1. PTO (PbTiO3) [Amm2]: GW (G0W0@PBE) calculated band-gap energy 4.00 eV
2. Al4HfZrC5 [R3m]: rSCAN calculated band-gap energy 0.00 eV
3. Pb3VMnO8 [R3m]: SCAN calculated band-gap energy 1.44 eV
4. Ta2PAsS6 [Cm]: r²SCAN calculated band-gap energy 0.00 eV
5. WMoTe4 [P-3m1]: HSE06@PBE calculated band-gap energy 1.11 eV
6. Si5GeN8 [Pm], (001) in-plane biaxial strain of +1.5%: PBE calculated band-gap energy 3.70 eV
7. Ti3SiO8 [Cmmm], +3.6% shear strain between [010] and [100]: HSE06 calculated band-gap energy 3.15 eV
8. potassium hexafluorobismuthate (KBiF6) [P4_2/mcm], at p = 4 GPa: HSE06@PBE calculated band-gap energy 5.28 eV
9. sodium ferrite (NaFeO2) [C2/m], (100) in-plane biaxial strain of -0.5%: PBE (remark: doubtful) calculated band-gap energy 0.00 eV
10. ZrSiC2 [P3m1], +3% [1-100] uniaxial strain: HSE06@PBE calculated band-gap energy 1.44 eV
11. BaSnZr2O6 [Pmm2], (001) in-plane biaxial strain of +0.5%: PBE0@PBE calculated band-gap energy 4.82 eV
12. HfTiN2 [P4/mmm], at p = 2 GPa: SCAN calculated band-gap energy 0.00 eV
13. BiSbSe2Te [R3m]: HSEsol calculated band-gap energy 0.64 eV; vs measured: BiSbSe2Te (phase not stated): band gap 0.3 eV (single crystal, approximate, bulk gap of topological insulator)
14. InAlN2 [P3m1], -1.5% [0001] uniaxial strain: HSE06@PBE calculated band-gap energy 2.20 eV; vs measured: Al0.5In0.5N (alloy, wurtzite, P63mc): optical gap 2.56 eV (film, sputtered on sapphire, degenerate n-type 10^20-10^21 cm-3, Burstein-Moss shifted)
15. SnSiO4 [P2], -4.5% uniaxial strain along [010]: PBE0@PBE calculated band-gap energy 4.66 eV
16. zinc-blende BP [F-43m]: PBEsol calculated band-gap energy 1.11 eV; vs measured: band gap 2.0 eV (adamantine, 300 K)